We ran PBE0-D3(BJ) on r2SCAN+rVV10 geometries on the reaction Ge-Se + NH3 → Ge-NH2 + H-Se of one molecule with one Ge-Se bond in amorphous-phase GeSe (attack at the Ge of one GeSe3 unit, 2.51 Å bond picked for low final-state energy, leaving Se shared by 2 Ge with a bridging angle of 101°) (remark: a learned potential made the glass; the attacked bond doesn't fully break) and found that its calculated gap of the cell at Γ (at the transition state) is 2.00 eV and its calculated gap of the cell at Γ (in the product) is 1.73 eV.